crystal; space group; functional; result
Cs3YSc2Se6; C2/m, no. 12; r2SCAN+SOC; "split-off energy Δ_so 0.42 eV; magnitude of the valence-band spin splitting 0.00 meV; spin-splitting parameter α of the valence band 0.00 eV Å; spin-orbit-induced spin splitting in the conduction band 0.00 meV; spin-splitting strength α in the conduction band 0.00 eV Å"
SrPdAu11; C2/m, no. 12; DFT (r2SCAN); density of states at the Fermi level 0.27 per eV per atom
Rh(O2)F4; P-1, no. 2; r2SCAN+rVV10; "bulk-to-shear modulus ratio 1.98; speed of longitudinal sound waves 3.19 km/s; S-wave velocity V_S 1.75 km/s; Debye velocity 1.95 km/s; Debye characteristic temperature 242 K; κ_ph,min 0.64 W/mK"
KSr3BiO6; R-3c, no. 167; DFT (r2SCAN); average electron effective mass 0.49 mₑ
Pt15AlSn4; P4/mmm, no. 123; DFT (r2SCAN); mean ε2 over 800–2500 nm (interband only, no Drude term) 22
SrCu4S3; Cmcm, no. 63; DFT (r2SCAN); "⟨V_Bader⟩(Sr) 18.6 Å³; ⟨V_Bader⟩(Cu) 12.2 Å³; ⟨V_Bader⟩(S) 23.1 Å³"
BaSr3In4; P4/mmm; DFT (r2SCAN); "imaginary part of the dielectric constant due to interband transitions at 3 eV 5.0; imaginary part of the dielectric constant due to interband transitions at 5 eV 4.2"
CmSiO4; I41/amd, no. 141; DFT (r2SCAN); "heat of formation with spin-orbit effects included -2.997 eV atom⁻¹; DOS at E_F with SOC 0.61 per eV per atom"
Bi2TiO5; C2/c, no. 15; DFT (r2SCAN); atomic volume 16.2 Å3/atom
Rb3Ce(PO4)2; P-3m1, no. 164; r2SCAN+U; "V_zz at the P nucleus -2.74 ×10²¹ V/m²; asymmetry parameter η of the P EFG tensor 0.00"
Cs3Br2F; Cmcm, no. 63; r2SCAN+rVV10; "closest Cs–F contact distance 2.77 Å; closest Cs–Br contact distance 3.63 Å"
YWFe11; Imm2, no. 44; DFT (r2SCAN); ΔH_f 0.05 eV atom⁻¹